r2SCAN+rVV10 predicts that the band of the O-H stretch of OH bonded to Hf and Si (one mode per cell) at the reacting site before the step Hf-O-H* + AlMe3 → Hf-O-AlMe2* + CH4 (earlier: HfCl4 binds at O-H and loses Cl as HCl, then H2O replaces the grafted group's Cl with OH, releasing HCl (three times)) on α-cristobalite SiO2(101) with 4.9 single silanols per nm² (1.6 nm² cell) has a mean length of the bonds involved in the stretch of 0.969 Å and an axial component of the bond's Cartesian interatomic force constant of 46.2 eV/Å².